An In atom (bonded to 5 O at 2.06 to 2.18 Å) in amorphous In-Zn oxide (In:Zn = 5:1) (defect-free, quenched sample 5) was studied in r²SCAN (remark: such values missed their lab check, which had only other elements; a learned potential made the glass), where its ¹¹⁵In nuclear quadrupole coupling constant (C_Q) equals 316 MHz and its EFG asymmetry parameter η equals 0.49.

Within r²SCAN, an In atom (bonded to 5 O and 1 H; to 6 O without the defect; 1.95 Å from the defect) at an O vacancy holding two H (charge 0; as two H on metals; the missing O was bonded to 4 In; nearest metals In at 2.2 Å, In at 2.2 Å, In at 2.3 Å, In at 2.4 Å and Ga at 3.7 Å) in a-InGaO (In:Ga = 2:1) (remark: such values missed their lab check, which had only other elements; a learned potential made the glass) is found to have a ¹¹⁵In nuclear quadrupole coupling constant (C_Q) of 229 MHz and an EFG asymmetry parameter η of 0.71.